Calculations on the cubic Ca$_6$PbO$_8$(210) surface in #225 with r2SCAN yield a surface formation energy of 1.19 J m-2.
Calculations on the (10-13) surface of Ba3MgTa2O9 in P-3m1 with r2SCAN yield a surface formation energy of 1.21 J m-2.
Calculations on the triclinic InRe$_4$C$_{14}$O$_{14}$I$_3$(100) surface in #2 with r2SCAN+rVV10 (remark: perhaps lowered by a distortion) yield a surface formation energy of 0.07 J m-2.
With r2SCAN, we obtain for the rhombohedral Sc$_2$Zn$_{16}$Ge(0001) surface in #160 a surface formation energy of 1.09 J m-2.
With r2SCAN, we obtain for the perrierite-type Sr$_4$Ti$_5$Si$_4$O$_{22}$(110) surface in #12 a surface formation energy of 1.20 J m-2.
With r2SCAN+rVV10, we obtain for the triclinic YAu$_3$(NO$_2$)$_4$(NO$_3$)$_{16}$(10$\bar{2}$) surface in #2 a surface formation energy of 0.18 J m-2.
Calculations on the orthorhombic HgZn$_3$Te$_4$(230) surface in #31 with r2SCAN+rVV10 yield a surface formation energy of 0.34 J m-2.
Calculations on the CrB-type HfAl(112) surface with r2SCAN yield a surface formation energy of 2.00 J m-2.